When the reaction [C4H9O3P]H* + Ru(EtCp)(dmpd) → [C4H9O3P]Ru(EtCp)* + Hdmpd (Ru(EtCp)(dmpd) = (2,4-dimethylpentadienyl)(ethylcyclopentadienyl)ruthenium) at a full inhibitor layer of butylphosphonic acid (bound by BuPO3H2 + OH* → PC4H10O3* + H2O; 3.4 per nm²) on amorphous SiO2 with 4.1×10¹⁴ OH/cm² (1.45 nm² cell) is calculated with rev-vdW-DF2//r2SCAN+rVV10 (remark: not checked against measurements; a higher saddle may lie on the way; an unconfirmed saddle; one patch of a glass that a learned potential made; the slab has a lower form), the transition-state energy (relative to the separated reactants) is 0.95 eV and the activation barrier (from the adsorbed state) is 1.78 eV.
When the reaction Hf(NMe2)4 → Hf(NMe2)3* + NMe2* (Hf(NMe2)4 = tetrakis(dimethylamido)hafnium) at a full inhibitor layer of methanesulfonic acid (bound by MeSO3H → CH3SO3* + ½ H2; 5.7 per nm²), less one molecule per cell, on bare Ru(0001) (1.57 nm² cell) is calculated with optB88-vdW//r2SCAN+rVV10 (remark: not checked against measurements; from a constrained structure, not a true saddle), the transition-state energy (relative to the separated reactants) is 3.13 eV, the activation barrier (from the adsorbed state) is 4.69 eV and the shift of the transition-state energy by the inhibitor (inhibited less uninhibited surface, each at its best site) is 5.69 eV.
When the reaction MoO2Cl2 → MoOCl2* + O* at a full inhibitor layer of butylphosphonic acid (bound by BuPO3H2 → PC4H10O3* + ½ H2; 5.9 per nm²) on bare Mo(110) (1.54 nm² cell) is calculated with r2SCAN+rVV10 (remark: not checked against measurements; a structure isn't fully relaxed; from a constrained structure, not a true saddle; its electronic state is in doubt; the inhibitors move aside, over an unknown barrier), the transition-state energy (relative to the separated reactants) is 4.39 eV and the shift of the transition-state energy by the inhibitor (inhibited less uninhibited surface, each at its best site) is 9.55 eV.
When the reaction [C2H5O]* + Ru(EtCp)2 → EtCp* + [C2H5O]Ru(EtCp) (Ru(EtCp)2 = bis(ethylcyclopentadienyl)ruthenium) at a full inhibitor layer of ethanol (bound by EtOH + OH* → C2H5O* + H2O; 5.9 per nm²) on amorphous HfO2 with 6.7×10¹⁴ OH/cm² (1.19 nm² cell) is calculated with ωB97M-V//r2SCAN+rVV10 (remark: not checked against measurements; an inhibitor lifts off the surface, over an unknown barrier; from a constrained structure, not a true saddle; one patch of a glass that a learned potential made), the transition-state energy (relative to the separated reactants) is 4.35 eV and the activation barrier (from the adsorbed state) is 5.27 eV.
When the reaction MoOCl4 → MoOCl3* + Cl* on bare amorphous Al2O3 substrate (1.11 nm² cell) is calculated with rev-vdW-DF2//r2SCAN+rVV10 (remark: r2SCAN+rVV10 missed its lab check on barriers; one patch of a glass that a learned potential made), the transition-state energy (relative to the separated reactants) is -1.24 eV.
We ran r2SCAN+rVV10 on the reaction [C2H5O]* + RuCp2 → C5H5* + [C2H5O]Ru(C5H5) (RuCp2 = bis(cyclopentadienyl)ruthenium) at a full inhibitor layer of ethanol (bound by EtOH → C2H5O* + ½ H2; 4.7 per nm²) on bare Cu(111) (1.48 nm² cell) (remark: not checked against measurements; a lower path may exist; an inhibitor lifts off the surface, over an unknown barrier; from a constrained structure, not a true saddle; the true top may be higher) and found that its transition-state energy (relative to the separated reactants) is 2.46 eV and its activation barrier (from the adsorbed state) is 3.01 eV.
When the reaction [C5H7O2]* + RuO4 → [C5H7O2]O2RuO2* at a full inhibitor layer of acetylacetone (enol) (bound by Hacac + NH2* → C5H7O2* + NH3; 3.4 per nm²) on non-crystalline Si3N4 with 4.3 surface NH2 and 4.3 surface NH per square nanometer (1.16 nm² cell) is calculated with rev-vdW-DF2//r2SCAN+rVV10 (remark: not checked against measurements; its edge-sharing tetrahedra may be unusually reactive; one patch of a glass that a learned potential made; the slab has a lower form), the transition-state energy (relative to the separated reactants) is -0.20 eV, the activation barrier (from the adsorbed state) is 0.20 eV and the reaction energy (from the separated reactants to the adsorbed products) is -1.49 eV.
When the reaction Hf(OtBu)4 → Hf(OtBu)3* + OtBu* (Hf(OtBu)4 = tetrakis(tert-butoxo)hafnium) at a full inhibitor layer of ethanol (bound by EtOH → C2H5O* + ½ H2; 6.7 per nm²) on clean W(110) surface (1.48 nm² cell) is calculated with optB88-vdW//r2SCAN+rVV10 (remark: not checked against measurements; from a constrained structure, not a true saddle), the transition-state energy (relative to the separated reactants) is 6.16 eV, the activation barrier (from the adsorbed state) is 7.27 eV and the shift of the transition-state energy by the inhibitor (inhibited less uninhibited surface, each at its best site) is 8.59 eV.
We ran rev-vdW-DF2//r2SCAN+rVV10 on the reaction Ru(EtCp)2 → C14H17Ru* + H* (by C-H scission, on the surface's metal atoms; Ru(EtCp)2 = bis(ethylcyclopentadienyl)ruthenium) at a full inhibitor layer of butyltrihydroxysilane (bound by Si(nBu)(OH)3 → SiC4H11O3* + ½ H2; 5.6 per nm²) on clean TiN(100) (1.78 nm² cell) (remark: not checked against measurements; a surface atom is drawn up, over an unknown barrier; from a constrained structure, not a true saddle) and found that its transition-state energy (relative to the separated reactants) is 8.58 eV and its shift of the transition-state energy by the inhibitor (inhibited less uninhibited surface, each at its best site) is 8.10 eV.